Computed values

compound  symmetry  system  experiment  functional  remark  theoretical VBM–CBM gap [eV]
Ge6SiC  P3m1, #156  -  -  DFT-LDA  -  0.00
face-centered cubic Ru(001)  -  d_slab = 3.7 Å  bulk Ru (hexagonal, P63/mmc): band gap = 0 eV (a metal, no gap)  DFT (PBE)  -  0.00
Ru2CoPt4Ge2Si2  P3m1, #156  -  -  optB86b-vdW  -  0.00
CaMgF4  P4/mmm  -  -  DFT (PBE)  -  6.17
AlAs  -  -  band gap = 2.16 eV (cubic, indirect)  GW (G₀W₀@PBE)  -  1.97
Hf3N2O3  Cmcm  -  -  HSE06 hybrid DFT  -  4.60
YRh2Si2(100)  I4/mmm, #139  d_slab = 8.0 Å  -  DFT (PBEsol)  -  0.00
ordered Sn0.25Si0.75  C2/m, #12  -  -  r2SCANh  -  0.77
LiNbO3-type ZnGeO3  R3c, #161  -  -  mBJ  -  3.21
PdAuIn4Sb4  C222, #21  -  -  DFT-LDA  -  0.00
ordered Cd0.5Zn0.5AlGaO4  Imm2, #44  -  -  PBE0@PBE  -  4.94
wolframite-type ScTaO4  -  -  -  HSE06 hybrid DFT  -  5.75
La2GeBr2  R-3m, #166  two-dimensional structure, 2-layer-thick film  -  rev-vdW-DF2  -  0.42
ZrSn2Se6  C2/m  -  -  optB86b-vdW  doubtful: so small a gap may close between the k-points  0.03
GaTe  -  two-dimensional structure  -  HSE03  -  2.03
Pb4SnSeTe4  Imm2, #44  -  -  MS2  -  0.45
Ni2In3  -  (0001) film, about 11 Å thick, with Al for the outermost In  -  DFT (PBEsol)  -  0.00
wurtzite BN(11-20)  -  d_slab = 3.8 Å  bulk BN (h-BN, P63/mmc): band gap = 6.1 eV  DFT (PBE)  -  2.19
ordered ZnSi0.5Ge0.5P2  I-4, #82  -  -  HSE06@PBE  -  1.86
AlBN2(11-20)  P3m1, #156  d_slab = 4.3 Å  -  PBE0@PBE  -  3.52
ordered Si0.75Ge0.25  P3m1, #156  -  -  HSE06 hybrid DFT  -  1.13
ordered Hf0.5Ti0.5S3  Pm, #6  two-dimensional structure, 2-layer-thick film  -  PBE+D3(BJ)  -  0.28
BeZn3S3Se  P3m1, #156  -  -  HSE03  -  2.98
In  -  thin film exposing the (0001) face, ~8 Å thick, outermost In replaced by Ge  -  DFT (PBEsol)  -  0.00